Computed values

| crystal | space group | system | observed | theory | result |
|---|---|---|---|---|---|
| Ga3PSe3 | Cm | - | - | HSE06 | calculated minimum vertical gap between the valence and conduction bands 1.88 eV; D$_{calc}$ 4.79 g/cc |
| HgN$_2$O$_6$ | P2$_1$/c | - | - | r²SCAN+rVV10 | magnitude of the lattice energy 143.8 kJ/mol |
| Os$_2$Mg$_2$Li$_4$O$_9$ | C2/m | - | - | r2SCAN | volume 10 Å³/atom |
| La$_2$Ca$_3$GeSb$_3$ | P6$_3$/mcm | - | - | r2SCAN | calculated electronic band gap 0.0 eV |
| Fe4SiP3 | Pm | no spin | - | r2SCAN | formation energy per atom -0.3 eV/atom |
| ilmenite-type MnNiO$_3$ | - | - | ordered moment = 2.2 μB (for Mn, neutron diffraction), saturation magnetisation = 0.126 T (ilmenite, 298 K) | r²SCAN+U | site magnetic moment (max.) 2.57 μB; spontaneous magnetization 0.25 T; energetic preference for ferromagnetism over the lowest-lying alternative ordering -62.1 meV per magnetic atom |
| Zr$_2$I$_3$Br | P2$_1$/m | - | - | r²SCAN+rVV10 | energy relative to the most stable decomposition products 22 meV per atom |
| MoI3Cl6 | R-3 | - | - | r²SCAN+U+rVV10 | D$_{calc}$ 3.71 g/cc |